DFT results

1. Fr3RbNa2Bi2 in P3m1: r²SCAN+rVV10 shifted to the HSE06 gap refractive index at 589 nm (across c) 2.55, refractive index at 589 nm (along c) 3.00
2. KIn3 in Cmcm: r2SCAN nearest neighbours (In–In) 3.01 Å, nearest neighbours (K–In) 3.49 Å
3. CsHgCo2Br8 in R-3: r²SCAN+U+rVV10 states at the Fermi level per eV per atom of its element (Hg 5d) 0.24, states at the Fermi level per eV per atom of its element (Co 3d) 0.82, states at the Fermi level per eV per atom of its element (Br 4p) 1.09
4. Ag2AlAsS4 in P1: r2SCAN elastic constant (C24) 7.4 GPa, elastic constant (C25) 1.1 GPa, elastic constant (C26) -3.1 GPa, elastic constant (C34) 11.2 GPa, elastic constant (C35) 1.0 GPa, elastic constant (C36) 0.9 GPa